{"compound": "W3MoS4Te4", "system": "Se-on-S substitution (SeS) (site 2 of 2) in a sheet, 1-in-12 replacement", "method": "HSE06 hybrid DFT", "electron affinity χ [eV]": 3.58}
{"compound": "(11-20) rhombohedral Pb2STe surface", "space_group": "R3m", "system": "d_slab = 12.8 Å", "method": "HSE06 hybrid DFT", "electron affinity χ [eV]": 3.32}
{"compound": "In4NP2As", "space_group": "Cm", "system": "(010) surface, 10.1 Å film", "method": "SG4", "electron affinity χ [eV]": 4.36}
{"compound": "ferrous pseudobrookite (FeTi2O5)", "system": "(0 0 1)-oriented surface, d_slab = 20.0 Å", "method": "r2SCAN meta-GGA", "electron affinity χ [eV]": 3.32}
{"compound": "monoclinic NpSeO5", "space_group": "P21/m", "system": "two-dimensional crystal, 2-layer-thick film", "method": "r²SCAN+D3(BJ)", "electron affinity χ [eV]": 5.69}
{"compound": "ZrBrCl", "space_group": "R3m", "system": "sheet, 1 layer", "method": "HSE06+D3(BJ)", "remark": "doubtful", "electron affinity χ [eV]": 2.90}
{"compound": "(11-20) rhombohedral Cd2HgZn2Se5 surface", "space_group": "R3m", "system": "d_slab = 8.3 Å", "method": "r²SCAN+D4", "electron affinity χ [eV]": 4.25}
{"compound": "(1 0 0) tetragonal Sr2FeReO6 surface", "space_group": "I4/m", "system": "d_slab = 5.5 Å", "method": "HSE06 hybrid DFT", "electron affinity χ [eV]": 2.83}
{"compound": "ZrTeS4", "space_group": "P2/m", "system": "sheet, 2 layers", "method": "optB86b-vdW", "electron affinity χ [eV]": 4.93}
{"compound": "(0 0 1) orthorhombic BaNiGe surface", "space_group": "Cmce", "system": "d_slab = 3.9 Å", "method": "optPBE-vdW", "electron affinity χ [eV]": 3.93}
{"compound": "(1 1 0) tetragonal Sr3PbTe4 surface", "space_group": "P4/mmm", "system": "d_slab = 6.6 Å", "method": "HSE06 hybrid DFT", "electron affinity χ [eV]": 2.65}
{"compound": "(11-20) trigonal HgZn3STe3 surface", "space_group": "P3m1", "system": "d_slab = 8.5 Å", "method": "DFT (PBEsol)", "electron affinity χ [eV]": 3.81}
{"compound": "Bi2Se2Te", "space_group": "R3m", "system": "sheet, 3 layers", "method": "rVV10", "remark": "doubtful", "electron affinity χ [eV]": 4.74}
{"compound": "Ga2AlBAs4", "space_group": "Cm", "system": "(010) surface, 9.6 Å film", "method": "HISS", "electron affinity χ [eV]": 4.20}
{"compound": "(1 0 0) tetragonal RaPo3 surface", "space_group": "P4/mbm", "system": "d_slab = 4.1 Å", "method": "HSE06 hybrid DFT", "electron affinity χ [eV]": 3.59}
{"compound": "(10-10) trigonal LiRhS2 surface", "space_group": "P-3m1", "system": "d_slab = 9.3 Å", "method": "TASK", "electron affinity χ [eV]": 5.03}